Simulation summary

Q: What does r2SCAN shifted to the HSE06 gap give for orthorhombic MgTaNbO6 (#18)?
A: The real part of the refractive index for E ∥ a at 589 nm is 2.18, the index of refraction along b at a wavelength of 589 nm is 2.14 and the refractive index for 589 nm light polarised parallel to the c-axis is 2.09.

Q: What does r2SCAN meta-GGA give for LaRh2Bi2 (P21/m)?
A: The resistivity–mean free path product along the worst axis is 32.8 ×10⁻¹⁶ Ω m².

Q: What does r2SCAN meta-GGA give for hexagonal Pd3Au3InAl2 (#189)?
A: The indium 5p occupation number per atom is 2.3, the EF-referenced center of mass of the occupied In 5p partial DOS is -4.16 eV, the aluminum 3p occupation number per atom is 2.2 and the EF-referenced center of mass of the occupied Al 3p partial DOS is -3.97 eV.

Task: estimate the r2SCAN+rVV10 result for monoclinic C17H16O4S2 (#15).
Answer: mean atoms-in-molecules (AIM) charge on C -0.07 e, mean atoms-in-molecules (AIM) charge on H 0.08 e, mean atoms-in-molecules (AIM) charge on O -1.37 e and mean atoms-in-molecules (AIM) charge on S 2.66 e

Q: What does r2SCAN meta-GGA give for Ni12Ge3Sb (P4/mmm)?
A: The plasma frequency is 2.19 eV, the rms Fermi velocity ⟨v_F²⟩^(1/2) is 2.73 ×10⁵ m/s, the ρλ is 30.1 ×10⁻¹⁶ Ω m², the minimum plasma energy ħω_p is 1.85 eV, the maximum plasma frequency is 2.33 eV and the ρ0λ along the best axis is 26.2 ×10⁻¹⁶ Ω m².

Task: estimate the r2SCAN meta-GGA result for orthorhombic UBN (#63).
Answer: uranium 6d occupation number per atom 2.1, EF-referenced center of mass of the occupied U 6d partial DOS -4.02 eV, uranium 5f occupation number per atom 2.8, EF-referenced center of mass of the occupied U 5f partial DOS -1.12 eV, boron 2p occupation number per atom 2.0 and EF-referenced center of mass of the occupied B 2p partial DOS -4.43 eV

Q: What does r2SCAN meta-GGA give for tetragonal PdCu3Al4 (#123)?
A: The mean atoms-in-molecules (AIM) charge on Pd is -1.94 e, the mean atoms-in-molecules (AIM) charge on Cu is -1.44 e and the mean atoms-in-molecules (AIM) charge on Al is 1.57 e.

Task: estimate the r2SCAN+rVV10 result for tetragonal Ba4AlP4 (#137).
Answer: phosphorus site moment 0.10 Bohr magnetons

Task: estimate the r2SCAN+rVV10 result for monoclinic La6Sn2GeTe3 (#12).
Answer: PDOS(EF) of tellurium 5s orbitals per eV per atom of Te 0.001 and PDOS(EF) of tellurium 5p orbitals per eV per atom of Te 0.045

Task: estimate the r2SCAN meta-GGA result for tetragonal Er2Ti2O5S2 (#139).
Answer: conduction-band effective mass parallel to the ab plane 0.61 m_e

Task: estimate the r2SCAN meta-GGA result for tetragonal La2NiRh4Ge3 (#115).
Answer: PDOS(EF) of lanthanum 5d orbitals per eV per atom of La 0.51, PDOS(EF) of lanthanum 4f orbitals per eV per atom of La 0.072, PDOS(EF) of nickel 3d orbitals per eV per atom of Ni 1.18, PDOS(EF) of rhodium 4d orbitals per eV per atom of Rh 0.44, PDOS(EF) of germanium 4s orbitals per eV per atom of Ge 0.038 and PDOS(EF) of germanium 4p orbitals per eV per atom of Ge 0.34

Task: estimate the r2SCAN meta-GGA result for trigonal Ba3MgIr2O9 (#164).
Answer: average QTAIM atomic volume of Ba 20.7 Å3, average QTAIM atomic volume of Mg 4.7 Å3, average QTAIM atomic volume of Ir 11.0 Å3 and average QTAIM atomic volume of O 12.0 Å3